Calculated properties

thermal ALD of Rh on Rh(111) from Rh(CH2CHCH2)(CO)2, then H2, doses: 10 Pa for 2 s then 100 Pa for 10 s, with 5 s purges by a mean-field microkinetic model on r2SCAN+rVV10//rev-vdW-DF2 (worse than guessing on published processes) (remark: this model missed its lab check; the model has no sink for the precursor's carbon, so any that stays limits growth; the slab's lower magnetic state isn't used; no growth of Rh; that may be false, as this functional puts deposition too far uphill) => net Rh GPC at 100 °C 0.044 atoms/nm²